Within B3LYP-D4/C-PCM, the first saddle point on the pathway for aqueous-phase Si–N cleavage by HF in a SiF$_{3}$–N(SiH$_{3}$)$_{2}$ cluster representing silicon nitride (2 further explicit waters, etchant at 1 mol/L, associative path; at this point: Si-F forms and H transfer) is found to have a Si-N distance (bond to the leaving group) of 1.687 Å, a magnitude of the imaginary frequency of 184 cm-1, a Si-F distance (forming bond) of 2.354 Å and an angle between the forming bond and the bond to the leaving group of 83 degrees.
Within B3LYP-D4/C-PCM, the first transition state in aqueous cleavage of the Si-N bond of Si(CH$_{3}$)(NH$_{2}$)$_{2}$-NHSiH$_{3}$ (cluster model of SiCN) by OH⁻ with N(CH$_{3}$)$_{4}$⁺ (3 further explicit waters, etchant at 1 mol/L, its parts already together, associative path; at this point: Si-O forms) is found to have a Si-N distance (bond to the leaving group) of 1.740 Å, a magnitude of the imaginary frequency of 124 cm-1, a Si-O distance (forming bond) of 2.544 Å and an angle between the forming bond and the bond to the leaving group of 79 degrees.
Within B3LYP-D4/C-PCM, the third transition state in the aqueous cleavage of the Si-N bond of Si(NH2)2(OH)-NHSiH3 (a cluster model of silicon nitride) by water (6 further explicit waters, in pure water, associative path; at this point: 2 H transfers) is found to have a Si-N distance (bond to the leaving group) of 1.733 Å and a magnitude of the imaginary frequency of 801 cm-1.
transition state 1 of aqueous acid hydrolysis by H$_{3}$O⁺ cleaving the Si-N bond of SiF$_{3}$-N(CH$_{3}$)$_{2}$, modelling SiCN (3 further explicit waters, etchant at 1 mol/L, associative path; at this point: Si-O forms and H transfer) was studied in B3LYP-D4/C-PCM, where its Si-N distance (bond to the leaving group) equals 1.777 Å, its magnitude of the imaginary frequency equals 65 cm-1, its Si-O distance (forming bond) equals 3.208 Å and its angle between the forming bond and the bond to the leaving group equals 84 degrees.
the aqueous first transition state for Si-N bond cleavage of Si(NH$_{2}$)$_{2}$(OH)-N(SiH$_{3}$)$_{2}$, a Si3N4 cluster, by HF plus H$_{3}$PO$_{4}$ (3 further explicit waters, etchant at 1 mol/L, its parts already together, associative path; at this point: Si-O forms) was studied in B3LYP-D4/C-PCM, where its Si-N distance (bond to the leaving group) equals 1.718 Å, its magnitude of the imaginary frequency equals 70 cm-1, its Si-O distance (forming bond) equals 2.362 Å and its angle between the forming bond and the bond to the leaving group equals 86 degrees.